First-principles data

Compound  Space group  Functional  Volumetric mass density [g/cm³]  Average nearest-neighbour interatomic distance [Å]  Unit-cell parameter a [Å]  Unit-cell parameter b [Å]  Lattice constant c [Å]  Lattice parameter β (conventional cell) [degrees]
Pt3PdCoNiGe6  Pm, no. 6  DFT (r2SCAN)  11.56  2.459  5.012  3.432  10.40  90.11